Computed values

Ag$_{2}$ZnSiO$_{4}$ (Pc), (010) slab by r²SCAN+rVV10 → surface energy per unit area 0.82 J/m2
KAlTiO$_{4}$ (P31c), (10$\bar{1}$0) slab by DFT (r2SCAN) → surface energy per unit area 1.06 J/m2